Simulation summary

1. monoclinic HfO2, sulfur replacing oxygen (S_O), threefold O site, neutral, S relaxed off the site: HSE06 hybrid DFT on-site IFC of S (softest axis) 6.8 eV/Å², on-site IFC of S (intermediate axis) 13.0 eV/Å², on-site force constant of S along the stiffest direction 32.3 eV/Å²